Simulation summary

Within r²SCAN+rVV10, the Sr3Ge2O7 (001) surface in P-1 is found to have a surface energy γ of 0.7 J m⁻².

Within DFT-r2SCAN, the Ag18RhN6Se5O18 (10-1) surface in P1 (remark: may be polar) is found to have a surface energy γ of 0.5 J m⁻².

Within DFT-r2SCAN, the (013) surface of La3Mg2Ag3In in Amm2 is found to have a surface energy γ of 0.9 J m⁻².

Within DFT-r2SCAN, the (100) surface of Ag8Cd15Ga8SnS32 in P1 is found to have a surface energy γ of 0.3 J m⁻².

Within DFT-PBEsol, the (110) facet of PrNiSi2 (praseodymium nickel silicide) in Cmcm (spin polarisation off) is found to have a surface energy γ of 1.6 J m⁻².

The (011) facet of TiTaN3 (titanium tantalum nitride) in P21/c was studied in DFT-r2SCAN, where its surface energy γ equals 1.3 J m⁻².

The (10-12) surface of Ge3Te2Se in P-3m1 was studied in r²SCAN+rVV10, where its surface energy γ equals 0.3 J m⁻².

The (111) facet of RhH2 (rhodium hydride) in Fm-3m was studied in DFT-r2SCAN, where its surface energy γ equals 0.8 J m⁻².